First-principles data

compound  system  functional  remark  n-type Schottky barrier for P away from the electrode relative to P toward it [eV]
short-circuited TiN(111)/Hf0.5Zr0.5O2(001)/TiN(111) capacitor with a polar Pca2_1 film and Ti-terminated electrodes  8 cation planes thick, ordered alloy, rock-salt TiN strained to fit the film, abrupt single-domain model, polarization counted from cubic fluorite, with La in place of all the outermost cations and 1/2 O removed for each outermost cation at its top interface, at the bottom electrode  PBEsol with a finer k-mesh on r²SCAN+rVV10 geometries  the same calculation in r2SCAN+rVV10 missed its lab check; sensitive to spin; includes any change in the interface's bonding  0.48